DFT results

Q: What does r²SCAN give for Rb8Li8Mg7VO16 (P1)?
A: The magnetic moment per atom is 0.0 μB per atom.

Q: What does vdW-DF3-opt2 give for hexagonal Sb2Te (P-3m1)?
A: The magnetic moment per atom is 0.0 μB per atom.

Task: estimate the r2SCANh result for Ca7Cu16CrS16 (C2/m).
Answer: magnetic moment per atom 0.1 μB per atom

Q: What does r²SCAN give for ErPdPb (P-62m) (remark: 4f moments left out)?
A: The magnetic moment per atom is 0.0 μB per atom.

Task: estimate the r²SCAN result for YFeSi3 (I4mm).
Answer: magnetic moment per atom 0.0 μB per atom

Q: What does r²SCAN give for BaZnBiAs (I4/mmm)?
A: The magnetic moment per atom is 0.0 μB per atom.

Q: What does r2SCAN+D4 give for diyttrium carbide electride?
A: The magnetic moment per atom is 0.1 μB per atom.

Task: estimate the r2SCAN+rVV10 result for AgBiBr4 (P2/c).
Answer: magnetic moment per atom 0.0 μB per atom

Q: What does r²SCAN give for LiBa3N (C2/m)?
A: The magnetic moment per atom is 0.0 μB per atom.

Q: What does r2SCAN+rVV10 give for BaLaBi2S6 (P21/c)?
A: The magnetic moment per atom is 0.0 μB per atom.

Task: estimate the r²SCAN result for Lu16V15O60(PO4) (I-4m2).
Answer: magnetic moment per atom 0.0 μB per atom

Task: estimate the r2SCAN+rVV10 result for HfRhCu2 (I4/mmm).
Answer: magnetic moment per atom 0.0 μB per atom

Task: estimate the GGA-PBEsol result for Ti5Ge3 (P63/mcm).
Answer: magnetic moment per atom 0.0 μB per atom

Q: What does HSE06+D3 give for CaZn2N2 (P-3m1)?
A: The magnetic moment per atom is 0.0 μB per atom.

Q: What does r2SCAN+rVV10 give for Dy2AsSe (Pmmn) (remark: 4f moments left out)?
A: The magnetic moment per atom is 0.0 μB per atom.

Q: What does r2SCAN+rVV10 give for PbUO4 (lead uranate) (Pbcm)?
A: The magnetic moment per atom is 0.0 μB per atom.

Task: estimate the r2SCAN+rVV10 result for Ge2Te3 (R-3).
Answer: magnetic moment per atom 0.0 μB per atom

Task: estimate the r2SCAN+rVV10 result for GaCrTe3 (R-3) (remark: the magnetic order is undecided).
Answer: magnetic moment per atom 0.6 μB per atom

Task: estimate the r2SCAN+rVV10 result for K3Au3I8 (C2/c).
Answer: magnetic moment per atom 0.0 μB per atom

Task: estimate the r²SCAN result for ZrCuCd (Cmcm) (remark: the magnetic order is undecided).
Answer: magnetic moment per atom 0.0 μB per atom

Task: estimate the r²SCAN result for Pr3Ir4Si4 (Immm) (remark: 4f moments left out).
Answer: magnetic moment per atom 0.0 μB per atom

Task: estimate the r²SCAN result for HgMoO4 (C2/c).
Answer: magnetic moment per atom 0.0 μB per atom

Task: estimate the r2SCAN+rVV10 result for BeGeSb2 (I-42d).
Answer: magnetic moment per atom 0.0 μB per atom

Task: estimate the r²SCAN result for FeCo3Al2 (P4/mmm).
Answer: magnetic moment per atom 0.9 μB per atom

Q: What does r²SCAN give for RhSi15C16 (Cm)?
A: The magnetic moment per atom is 0.0 μB per atom.

Q: What does HSE06 give for Zn2SiS4 (I-42m)?
A: The magnetic moment per atom is 0.0 μB per atom.

Q: What does r2SCANh give for Ca7PbTi8Te8O48 (P312)?
A: The magnetic moment per atom is 0.0 μB per atom.

Task: estimate the r2SCAN+rVV10 result for Ca3MoO6 (P21/c).
Answer: magnetic moment per atom 0.0 μB per atom

Q: What does r2SCAN+U give for La3Cu28NbO48 (P1)?
A: The magnetic moment per atom is 0.0 μB per atom.

Q: What does r²SCAN give for HfTa2W3N3 (Pmmn)?
A: The magnetic moment per atom is 0.0 μB per atom.

Task: estimate the r²SCAN result for ReGa2 (Fddd).
Answer: magnetic moment per atom 0.2 μB per atom

Q: What does r²SCAN give for GdCo3GaB (P6/mmm)?
A: The magnetic moment per atom is 0.9 μB per atom.